First-principles data

Crystal  Symmetry  System  Theory  Remark  Result
Ta2V3Mo  R-3m  -  r²SCAN  -  mass density 10.96 g/cm³; average nearest-neighbor distance 2.674 Å; cell length a 5.098 Å; unit-cell parameter c 12.33 Å; avg. distance from V to its 6 NNs 2.542 Å; avg. distance from Mo to its 6 NNs 2.528 Å
La2Zn3InAl4  P-4m2, #115  point defect Al(La)^{0}, 30-site supercell  r²SCAN  -  mean outward displacement of first-shell atoms from the defect site -0.067 Å; largest displacement magnitude among host-lattice atoms 2.000 Å
Sr2Cu3Al6  P31m, #157  -  HSE  -  density of states within about 0.4 eV of the Fermi energy 0.353 states/eV per atom
TiTa2Nb2  C2/m  (110) surface, 4.3 Å film  mBEEF  doubtful: it includes the strain energy of another functional's geometry  surface formation energy 2.39 J m-2
Nb5Ru3  P4/mmm, #123  point defect v(Nb)^{0} (site 3 of 3), 32-site supercell  HISS  -  density of states within about 0.4 eV of the Fermi energy 0.572 states/eV per atom
Cu2Al3  P-3m1  -  HSE  -  density of states within about 0.4 eV of the Fermi energy 0.218 states/eV per atom
W4Mo3(001) slab  C2/m, #12  d_slab = 15.6 Å  r2SCAN+SOC  -  density of states within about 0.2 eV of the Fermi energy 0.629 states/eV per atom
Sn2Si5CGe6  P1, #1  point defect Si(Sn)^{0} (site 2 of 2), 28-atom cell, chemical potentials of the pure elements  GGA-PBEsol  -  formation energy E_f -0.32 eV